DFT results

[r2SCAN meta-GGA] Ti5Se4 (101) surface [I4/m], 12.9 Å thick: E_surf = 1.4 J m⁻²
[DFT (PBEsol)] Cr3C2 [R-3c], tungsten atom occupying a chromium lattice site (W_Cr), substituted fraction x = 1/24: electronic density of states near the Fermi level (within about 0.4 eV) = 1.010 states/eV per atom
[r2SCAN meta-GGA] Ca3Ag2F8 (100) surface [P2/m], 13.3 Å thick: ionization energy = 5.7 eV
[r2SCAN meta-GGA] CaHfIr [P4/nmm], tantalum atom occupying a hafnium lattice site (Ta_Hf), substituted fraction x = 1/8: electronic density of states near the Fermi level (within about 0.4 eV) = 0.852 states/eV per atom
[LDA+SOC] Ru7Rh2Pt5 [P3m1]: electronic density of states near the Fermi level (within about 0.4 eV) = 1.197 states/eV per atom
[DFT (PBEsol)] TaNb4Ga3 [I4/mcm], (101) surface, 9.1 Å film: E_surf = 2.3 J m⁻²
[mBEEF] CsVN2 [Fd-3m]: computed largest eigenvalue gap in the neighborhood of the Fermi level = 0.769 eV, computed energy gap between occupied and unoccupied states = 0.769 eV
[r²SCAN+D3(BJ)] AuBiSbF12 [P1]: average distance from Bi to its 6 nearest neighbors = 2.049 Å
[HSE12] ordered Mg0.5Cd0.5S (010) surface [Pna21], 12.2 Å thick: computed direct gap Eg,dir = 3.861 eV
[SevenNet-0 (machine-learned potential)] VCr2CoRh4 [I4/mmm]: modulus of rigidity (Hill average) = 45.78 GPa, E_VRH = 128.2 GPa, c11 = 314.6 GPa, c12 = 105.5 GPa, c13 = 212.4 GPa, c33 = 280.9 GPa
[MACE-MPA-0 (machine-learned potential)] RuSn8 [P-62m]: B0 = 57 GPa
[HSE06 hybrid DFT] Zn2ZrSn3O10 [Cm]: average electron effective mass = 0.33 mₑ